r2SCAN+rVV10 run on nickel vanadium telluride NiVTe5 [#63] finished: density of states at the Fermi energy including spin-orbit interaction = 0.35 per eV per atom
r2SCAN meta-GGA run on Ca-Sc-Pt compound CaScPt [#62] finished: Sc 3d orbital occupancy per atom = 1.9, normalized first moment of the occupied Sc 3d projected density of states about E_F = -2.08 eV, Pt 5d orbital occupancy per atom = 9.2, normalized first moment of the occupied Pt 5d projected density of states about E_F = -3.58 eV
r2SCAN meta-GGA run on calcium cerium zirconium nitride Ca3Ce2ZrN6 [#12] finished: cerium electric field gradient (V_zz) = 15.6 ×10²¹ V/m², EFG asymmetry parameter η at the Ce site = 0.04, zirconium electric field gradient (V_zz) = 2.47 ×10²¹ V/m², EFG asymmetry parameter η at the Zr site = 0.15, size of the Zr NMR quadrupolar coupling C_Q = 10.5 MHz, highest Zr NQR frequency = 3.14 MHz
r2SCAN meta-GGA run on La-Ag-Al compound LaAg8Al4 [#139] finished: La 5d partial density of states at the Fermi level per eV per La atom = 1.06, La 4f partial density of states at the Fermi level per eV per La atom = 0.071, Ag 4d partial density of states at the Fermi level per eV per Ag atom = 0.053, Al 3p partial density of states at the Fermi level per eV per Al atom = 0.37
r2SCAN meta-GGA run on cesium rubidium gold hydride CsRbAuH3 [#194] finished: average volume of cesium atoms by Bader partitioning = 40.9 Å³, average volume of rubidium atoms by Bader partitioning = 29.8 Å³, average volume of gold atoms by Bader partitioning = 37.2 Å³, average volume of hydrogen atoms by Bader partitioning = 12.3 Å³
r2SCAN meta-GGA run on lanthanum nickel indium germanide La2Ni3InGe4 [#115] finished: CIE 1976 lightness = 75, a* = -1, CIE 1976 b* coordinate = 2, CIE 1976 a,b chroma = 2
r2SCAN+rVV10 run on cobalt niobium telluride CoNbTe2 [#14] finished: imaginary part of the dielectric constant due to interband transitions at 0.5 eV = 28, imaginary part of the dielectric constant due to interband transitions at 0.75 eV = 22, imaginary part of the dielectric constant due to interband transitions at 1 eV = 16, imaginary part of the dielectric constant due to interband transitions at 1.25 eV = 15, imaginary part of the dielectric constant due to interband transitions at 1.5 eV = 16, imaginary part of the dielectric constant due to interband transitions at 2 eV = 14
r2SCAN meta-GGA run on cesium thorium fluoride Cs2ThF6 [#71] finished: average Cs Bader charge = 0.93 e, average Th Bader charge = 3.01 e, average F Bader charge = -0.81 e
r2SCAN+U run on potassium plutonium tin chloride KPu2SnCl8 [#10] finished: average volume of potassium atoms by Bader partitioning = 21.0 Å³, average volume of plutonium atoms by Bader partitioning = 23.0 Å³, average volume of tin atoms by Bader partitioning = 22.9 Å³, average volume of chlorine atoms by Bader partitioning = 35.8 Å³
r2SCAN meta-GGA run on CaIrGe2 [Cmcm] finished: G-modulus = 37.7 GPa, tensile modulus = 97.2 GPa, Poisson's ratio σ = 0.29, density = 8.24 g/cm3, bulk modulus −V(∂P/∂V) = 67.9 GPa, elastic anisotropy index Aᵁ = 1.5
r2SCAN meta-GGA run on V-Fe-Rh compound VFe5Rh6 [#10] finished: D(E_F) = 0.63 per eV per atom
r2SCAN meta-GGA run on Mo-Pd-Pt compound MoPd2Pt3 [#65] finished: G-modulus = 95.5 GPa, tensile modulus = 254 GPa, Poisson's ratio σ = 0.33, density = 16.4 g/cm3, bulk modulus −V(∂P/∂V) = 249 GPa, elastic anisotropy index Aᵁ = 0.44